Computed values

We ran r2SCAN meta-GGA on Y2Ni4GaGe3 (P-4m2) and found that its near-Fermi-level density of states (DOS, window half-width ≈ 0.4 eV) is 0.571 states/eV per atom.
When a hafnium-for-titanium substitution (HfTi) (6-fold site) in Ti4C3Bi (P63/mmc, No. 194) (Hf doping level: 3.12%) is calculated with DFT (PBEsol), the near-Fermi-level density of states (DOS, window half-width ≈ 0.4 eV) is 0.469 states/eV per atom.
We ran GAM on a rubidium-for-barium substitution (RbBa) in BaCa2Au2 (Cmc21, No. 36) (sublattice concentration 1/6) and found that its near-Fermi-level density of states (DOS, window half-width ≈ 0.4 eV) is 0.683 states/eV per atom.
When a neutral Rh vacancy in Zr3IrRh2Zn3 (P31m) (27-atom cell) is calculated with r2SCAN meta-GGA, the near-Fermi-level density of states (DOS, window half-width ≈ 0.4 eV) is 0.707 states/eV per atom.
When neutral silicon on the aluminum site (SiAl) in Fe5Al2Si (Fmmm, No. 69) (32-atom supercell) is calculated with r2SCAN meta-GGA (remark: doubtful: the average over energy may be far from the value at the Fermi level itself, and can even change the other way), the near-Fermi-level density of states (DOS, window half-width ≈ 0.4 eV) is 0.538 states/eV per atom.
We ran DFT (PBEsol) on Ni substituting for Pd in SrMgPdAg (R3m) (1 in 8) and found that its near-Fermi-level density of states (DOS, window half-width ≈ 0.4 eV) is 0.405 states/eV per atom.
We ran HSE06 hybrid DFT on W substituting for Nb (next to 3 C and 3 N) in TaNb2CN2 (P-6m2) (1 in 16) and found that its near-Fermi-level density of states (DOS, window half-width ≈ 0.4 eV) is 0.252 states/eV per atom.
When Ca2TiPt3Si4 (P-4m2, No. 115) is calculated with DFT (PBEsol), the near-Fermi-level density of states (DOS, window half-width ≈ 0.4 eV) is 0.475 states/eV per atom.
When YRu2GeC (Cmcm, No. 63) is calculated with BLYP, the near-Fermi-level density of states (DOS, window half-width ≈ 0.4 eV) is 0.615 states/eV per atom.
We ran r2SCAN meta-GGA on MnWIr6 (P-6m2, No. 187) (remark: not the ground state) and found that its near-Fermi-level density of states (DOS, window half-width ≈ 0.4 eV) is 0.689 states/eV per atom, its degree of spin polarisation around E_F is 39.76 %, its G_VRH is 177.0 GPa, its VRH-averaged elastic modulus E is 451.1 GPa, its highest spin moment of any atom is 3.549 μB and its energy relative to the composition-weighted average of WIr3 and MnIr3 in their P63/mmc forms is -25.66 meV/atom.
When the neutral nitrogen interstitial (N_{i}) in ZrFe12 (Immm, No. 71) (26-atom supercell) is calculated with r²SCAN+rVV10, the near-Fermi-level density of states (DOS, window half-width ≈ 0.4 eV) is 0.508 states/eV per atom, the degree of spin polarisation around E_F is -31.63 %, the net spin magnetization integrated over the cell is 60.87 μB and the highest spin moment of any atom is 2.904 μB.
We ran DFT-LDA on Zr3O (P6322, No. 182) and found that its near-Fermi-level density of states (DOS, window half-width ≈ 0.4 eV) is 0.728 states/eV per atom.
We ran GFN1-xTB (tight binding) on an arsenic-for-selenium substitution (AsSe) (next to 3 Nb) in NbMo3S4Se4 (P-6m2, No. 187) (sublattice concentration 1/16) (remark: doubtful: it relaxed to a cell whose proportions differ from the given one's by over 8%) and found that its near-Fermi-level density of states (DOS, window half-width ≈ 0.4 eV) is 0.444 states/eV per atom.
When a zirconium-for-molybdenum substitution (ZrMo) in molybdenum phosphide (P3m1, No. 156) (sublattice concentration 1/18) is calculated with r²SCAN+SOC, the near-Fermi-level density of states (DOS, window half-width ≈ 0.4 eV) is 0.412 states/eV per atom.
When MgAgBi (P4/nmm, No. 129) is calculated with HSE06 hybrid DFT, the near-Fermi-level density of states (DOS, window half-width ≈ 0.4 eV) is 0.165 states/eV per atom.
When a neutral Mo-on-Nb antisite in NbWMo2 (P4/mmm) (32-atom cell) is calculated with r2SCAN meta-GGA, the near-Fermi-level density of states (DOS, window half-width ≈ 0.4 eV) is 0.462 states/eV per atom.